{"compound": "Si2BP", "space_group": "I-42d, No. 122", "method": "r²SCAN+rVV10", "net spin moment [μB/atom]": 0.0}
{"compound": "Mg2Ni6B", "space_group": "Fm-3m, No. 225", "method": "r2SCAN", "remark": "the magnetic order is undecided", "net spin moment [μB/atom]": 0.1}
{"compound": "SrNiH6", "space_group": "R-3m", "method": "r2SCAN", "net spin moment [μB/atom]": 0.0}
{"compound": "ordered InAs0.5P0.5", "space_group": "P-4m2, No. 115", "method": "r²SCAN+rVV10", "net spin moment [μB/atom]": 0.0}
{"compound": "C2H7B7P2ICl", "space_group": "P21/c", "method": "r2SCAN", "net spin moment [μB/atom]": 0.0}
{"compound": "In2GeBi2", "space_group": "P-1", "method": "r²SCAN+rVV10", "net spin moment [μB/atom]": 0.0}
{"compound": "MnFe2Co3", "space_group": "P4/mmm, No. 123", "method": "r2SCAN", "net spin moment [μB/atom]": 2.3}
{"compound": "Mn5Fe", "space_group": "Cmmm, No. 65", "method": "r2SCAN", "net spin moment [μB/atom]": 0.0}
{"compound": "Mn2Co4GaGe", "space_group": "R-3m, No. 166", "method": "r2SCAN", "net spin moment [μB/atom]": 1.2}
{"compound": "CoCu8", "space_group": "I4/mmm, No. 139", "method": "r2SCAN", "net spin moment [μB/atom]": 0.0}
{"compound": "Pd3B", "space_group": "Pnma, No. 62", "method": "r2SCAN", "net spin moment [μB/atom]": 0.0}
{"compound": "AlIr2O6", "space_group": "P321, No. 150", "method": "r2SCAN", "remark": "the magnetic order is undecided", "net spin moment [μB/atom]": 0.2}
{"compound": "ordered Hf0.5Zr0.5O2", "space_group": "P21, No. 4", "method": "HSE06", "net spin moment [μB/atom]": 0.0}
{"compound": "ZnTe", "method": "r²SCANh", "net spin moment [μB/atom]": 0.0}
{"compound": "MnFeGa2", "space_group": "Pmmm", "method": "r2SCAN", "net spin moment [μB/atom]": 0.0}
{"compound": "Sr3GeO", "space_group": "Pnma", "method": "r²SCAN+rVV10", "net spin moment [μB/atom]": 0.0}
{"compound": "Y3InO6", "space_group": "R-3, No. 148", "method": "r2SCAN", "net spin moment [μB/atom]": 0.0}
{"compound": "DyPd15Sn4", "space_group": "P4/mmm, No. 123", "method": "r2SCAN", "remark": "4f moments left out", "net spin moment [μB/atom]": 0.0}
{"compound": "LiMnGe", "space_group": "F-43m, No. 216", "method": "r2SCAN", "net spin moment [μB/atom]": 1.3}
{"compound": "Hf3CuGa3", "space_group": "C2/m, No. 12", "method": "r2SCAN", "net spin moment [μB/atom]": 0.0}
{"compound": "BaGa(BO3)F2", "space_group": "P63/m, No. 176", "method": "r2SCAN", "net spin moment [μB/atom]": 0.0}
{"compound": "andalusite (Al2SiO5)", "method": "HSE06", "net spin moment [μB/atom]": 0.0}
{"compound": "La3Re2O10", "space_group": "C2/m, No. 12", "method": "r2SCAN", "remark": "the magnetic order is undecided", "net spin moment [μB/atom]": 0.0}
{"compound": "ZrCoGe2", "space_group": "P4/nmm, No. 129", "method": "r2SCAN", "net spin moment [μB/atom]": 0.0}